Computed values

compound & space group & system & theory & remark & result \\
\hline
BiSeCl & P63mc & - & rVV10 & - & minimum optical phonon frequency ω_min at the Γ point (imaginary modes negative) 22.14 cm-1 \\
half-Heusler PtMgSb & - & - & DFT (r2SCAN) & - & density of electronic states g(E) within roughly 0.2 eV on either side of the Fermi level 0.392 states/eV per atom; mean Fermi velocity ⟨vF⟩ 8.480 10⁵ m/s \\
NbLu₂NaO₆ & R3 & - & DFT (PBEsol) & - & formation energy per atom -3.05 eV per atom \\
AlRu₃Ti₂ & P4/mmm & (001) in-plane biaxial strain of +3.6% & DFT (r2SCAN) & - & minimum optical phonon frequency ω_min at the Γ point (imaginary modes negative) 101.8 cm-1 \\
Cd₂SrF₆ & P3̄1m & - & DFT (LDA) & - & formation energy per atom -2.88 eV per atom \\
ZrTeH₂ & R3̄m & - & r2SCAN+rVV10 & without LO-TO splitting & highest optical phonon frequency at Γ 1221 cm-1 \\
Al₅P₂Sb₃ & I4̄m2 & - & DFT (r2SCAN) & - & computed minimum direct band gap 1.035 eV \\
Ga₃RuSr & I4mm & - & DFT (PBEsol) & - & density of electronic states g(E) within roughly 0.2 eV on either side of the Fermi level 0.543 states/eV per atom; Voigt–Reuss–Hill shear modulus 27.07 GPa; aggregate Young's modulus Y (VRH) 71.83 GPa; c11 100.7 GPa; c12 31.76 GPa; c13 64.72 GPa \\